Within transition-state theory on rev-vdW-DF2//r²SCAN+rVV10, the reaction C6H15OSi* + H2 → C6H16OSi + H* at a full inhibitor layer of butyl(dimethylamino)dimethylsilane (bound by SiMe2(nBu)(NMe2) + H* → SiC6H15* + C2H7N; 2.7 per nm²) on amorphous Al2O3 with 7.2×10¹⁴ OH/cm² (10 Pa gas pressure, 1.11 nm² cell) (remark: r2SCAN+rVV10 missed its lab check on layers' densities and losses; one patch of a glass that a learned potential made; the slab has a lower form) is found to have an E_a(from adsorbed state, 250 °C) in the Arrhenius rate law of 1.81 eV, a log10 of the forward rate constant from the adsorbed state (s⁻¹) at 250 °C of -5.9, a lg(k_rev/s⁻¹), T = 250 °C of 12.8 and a lg of the reactive collision probability at the surface at 250 °C of -20.6.
Bis(ethylcyclopentadienyl)ruthenium adsorbed on a full inhibitor layer of (dimethylamino)dimethyl(3,3,3-trifluoropropyl)silane (bound by SiMe2(C2H4CF3)(NMe2) + H* → SiC5H10F3* + C2H7N; 2.1 per nm²), less one molecule per cell, on amorphous SiO2 with 4.1×10¹⁴ OH/cm² (10 Pa gas pressure, 1.45 nm² cell) was studied in transition-state theory on optB88-vdW//r²SCAN+rVV10 (remark: not checked against measurements; one patch of a glass that a learned potential made; the slab has a lower form; with estimated vibrations), where its log10 of the equilibrium fractional coverage by the intact molecule at 250 °C, ignoring reactions equals -1.1.
Within HSE06-D3(BJ)//r²SCAN+rVV10, the reaction Ru(chd)(CO)2* + H2 → Ru(chd)(CO)2(H2) (which leaves the surface) on β-Si3N4(0001) with 6.0 OH and 6.0 NH per nm², carrying the product of Ru(chd)(CO)3 → Ru(chd)(CO)2* + CO (1.50 nm² cell) (remark: not checked against measurements; the reference surface relaxed to a lower form; the slab has a lower form) is found to have an energy barrier with respect to the adsorbed state of 0.42 eV, a TS energy relative to separated reactants of 0.33 eV, a ΔE, separated reactants → adsorbed products of -0.33 eV, a ΔE_rxn (separated reactants → separated products) of 0.25 eV and an E_des of the gaseous product of 0.59 eV.
HfCl4 adsorbed on a full inhibitor layer of aniline (bound by aniline + OH* → C6H6N* + H2O; 4.9 per nm²), less one molecule per cell, on hydroxylated wurtzite ZnO(0001), with 5.6 bridging OH per nm² (1.44 nm² cell, gas at 10 Pa) was studied in transition-state theory on r²SCAN+rVV10 (remark: not checked against measurements; the polar slab has an unscreened field; with estimated vibrations), where its log10 of the equilibrium fractional coverage by the intact molecule at 250 °C, ignoring reactions equals -8.0.
HfCl4 adsorbed on a full inhibitor layer of acetone (bound by acetone → C3H5O* + ½ H2; 4.7 per nm²), less one molecule per cell, on clean tungsten (110) surface (1.48 nm² of surface per supercell) was studied in r²SCAN+rVV10, where its shortest Cl–W distance between the molecule and the surface (Cl in the molecule, W in the surface) equals 3.08 Å, its height of the precursor's Hf relative to the undisturbed layer's topmost non-H atom equals 1.6 Å and its Q_Bader(adsorbate) equals -0.10 e.
Within transition-state theory on optB88-vdW//r²SCAN+rVV10, MoCl5 adsorbed on a full inhibitor layer of pyridine (bound by pyridine → C5H4N* + ½ H2; 4.2 per nm²) on clean platinum (111) surface (10 Pa gas pressure, 1.67 nm² cell) (remark: not checked against measurements; each molecule is taken to wait as the bound ion; the adsorbed precursor is ionized, so this holds only at about one per cell; with estimated vibrations) is found to have a log10 of the equilibrium fractional coverage by the intact molecule at 400 °C, ignoring reactions of 0.0.
Within transition-state theory on rev-vdW-DF2//r²SCAN+rVV10, the reaction CoCp(CO)2 → Co(CO)2* + C5H5* (CoCp(CO)2 = dicarbonyl(cyclopentadienyl)cobalt) at a full inhibitor layer of butanethiol (bound by BuSH → C4H9S* + ½ H2; 6.1 per nm²) on clean cobalt (0001) surface (10 Pa gas pressure, 1.47 nm² cell) (remark: not checked against measurements; from a constrained structure, not a true saddle; the final products' energy is unknown; the inhibitors move aside, over an unknown barrier; the top may be a constrained point on the way into the layer; with estimated vibrations) is found to have a log10 of the net rate per site in s⁻¹ at 150 °C, ignoring competing reactions of -48.2, a log10 of the net rate per site in s⁻¹ at 250 °C, ignoring competing reactions of -39.2 and a log10 of the net rate per site in s⁻¹ at 350 °C, ignoring competing reactions of -33.1.
The reaction MoOCl3* + H2 → MoHCl3(OH)* on Cu2O(100) with a bridging-OH density of 5.6 nm⁻² (copper native-oxide model), holding the O-MoOCl3* left when MoOCl4 reacts with O-H* and releases HCl (10 Pa gas pressure, 1.43 nm² cell) was studied in transition-state theory on r²SCAN+rVV10 (remark: not checked against measurements; the precursor's own reaction is doubtful; the product can fall back, so it assumes a further step that takes 1 s; with estimated vibrations), where its log10 of the net rate per site in s⁻¹ at 150 °C, ignoring competing reactions equals -20.2, its log10 of the net rate per site in s⁻¹ at 250 °C, ignoring competing reactions equals -18.5, its log10 of the net rate per site in s⁻¹ at 350 °C, ignoring competing reactions equals -17.5 and its log10 of the net rate per site in s⁻¹ at 450 °C, ignoring competing reactions equals -16.7.
MoO2Cl2 adsorbed on a full inhibitor layer of 1,3-diisopropylimidazol-2-ylidene (bound by IiPr → C9H15N2* + ½ H2; 1.7 per nm²) on pristine (100) surface of TiN (10 Pa gas pressure, 1.78 nm² cell) was studied in transition-state theory on r²SCAN+rVV10 (remark: not checked against measurements; its electronic state is in doubt; with estimated vibrations), where its log10 of the equilibrium fractional coverage by the intact molecule at 400 °C, ignoring reactions equals 0.0.
Within transition-state theory on r²SCAN+rVV10, the reaction O-[C3H9Si]* + HfCp(OMe)3 → O-Hf(C5H5)(OMe)2* + [C3H9Si]OMe (HfCp(OMe)3 = (cyclopentadienyl)trimethoxohafnium) at a full inhibitor layer of (dimethylamino)trimethylsilane (bound by SiMe3(NMe2) + H* → SiC3H9* + C2H7N; 2.5 per nm²) on amorphous HfO2 with 6.7×10¹⁴ OH/cm² (10 Pa gas pressure, 1.19 nm² cell) (remark: not checked against measurements; from a constrained structure, not a true saddle; one patch of a glass that a learned potential made; the separated products may be too high; with estimated vibrations) is found to have a log10 of the net rate per site in s⁻¹ at 150 °C, ignoring competing reactions of -12.1, a log10 of the net rate per site in s⁻¹ at 250 °C, ignoring competing reactions of -11.2 and a log10 of the net rate per site in s⁻¹ at 350 °C, ignoring competing reactions of -10.6.
Within rev-vdW-DF2//r²SCAN+rVV10, the reaction TiBr4 → TiBr3* + Br* at a full inhibitor layer of aniline (bound by aniline → C6H6N* + ½ H2; 1.9 per nm²), less one molecule per cell, on clean ruthenium (0001) surface (1.57 nm² of surface per supercell) (remark: not checked against measurements; from a constrained structure, not a true saddle) is found to have a TS energy relative to separated reactants of -3.54 eV and a TS energy on the inhibited surface relative to that on the uninhibited surface, each at its best site of 0.20 eV.
The reaction [C4H7O2]* + HfCl4 → Cl* + [C4H7O2]HfCl3* at a full inhibitor layer of butanoic acid (bound by nPrCOOH → C4H7O2* + ½ H2; 6.1 per nm²) on clean copper (111) surface (10 Pa gas pressure, 1.48 nm² cell) was studied in transition-state theory on r²SCAN+rVV10 (remark: not checked against measurements; from a constrained structure, not a true saddle; the product can fall back, so it assumes a further step that takes 1 s; the top may be a constrained point on the way into the layer; with estimated vibrations), where its log10 of the net rate per site in s⁻¹ at 150 °C, ignoring competing reactions equals -13.5, its log10 of the net rate per site in s⁻¹ at 250 °C, ignoring competing reactions equals -13.1 and its log10 of the net rate per site in s⁻¹ at 350 °C, ignoring competing reactions equals -13.1.
Within transition-state theory on r²SCAN+rVV10, H2 adsorbed on amorphous WO3 with 4.1 OH per nm² (a model of tungsten's native oxide), carrying the product of MoO2(acac)2 → MoO2(acac)* + acac* (10 Pa gas pressure, 1.46 nm² cell) (remark: not checked against measurements; one patch of a glass that a learned potential made; the precursor's own reaction is doubtful) is found to have a log10 of the equilibrium fractional coverage by the intact molecule at 250 °C, ignoring reactions of -7.6.
Within optB88-vdW//r²SCAN+rVV10, MoO2Cl2 adsorbed on a full inhibitor layer of bis(dimethylamino)dimethylsilane (bound by SiMe2(NMe2)2 + H* → SiC4H12N* + C2H7N; 2.0 per nm²) on amorphous MoO3 with 4.1 OH per nm² (a model of molybdenum's native oxide) (1.46 nm² cell) (remark: not checked against measurements; one patch of a glass that a learned potential made) is found to have an adsorption energy for molecular (undissociated) adsorption, negative if favourable of -0.75 eV.
Within transition-state theory on r²SCAN+rVV10 (no better than guessing on published processes), the initial uptake of HfCl4 with no inhibitor on Si0.5Ge0.5(100), with OH on each dimer's Si and H on its Ge, on alternate sides of the row versus amorphous SiO2 with 4.1 OH per nm² (precursor at 10 Pa) (remark: this method missed its lab check on sticking probabilities; first steps on ideal surfaces, not a film's selectivity; one patch of a glass that a learned potential made; the slab has a lower form; this approach missed its lab check on selectivity) is found to have an uptake rate ratio, hydroxylated SiGe versus SiO2 (log10), at 150 °C of 0.0, an uptake rate ratio, hydroxylated SiGe versus SiO2 (log10), at 250 °C of -0.1 and an uptake rate ratio, hydroxylated SiGe versus SiO2 (log10), at 350 °C of -0.5.
Within r²SCAN+rVV10, a full inhibitor layer of acetic acid (bound by AcOH → C2H3O2* + ½ H2) on bare cubic TaN(100), distorted (1.54 nm² cell, 5.2 molecules per nm²) (remark: this method missed its lab check on layers' densities and losses; its electronic state is in doubt; r2SCAN+rVV10's magnetism here may be an artefact) is found to have a mean ΔE_rxn per molecule of -3.37 eV.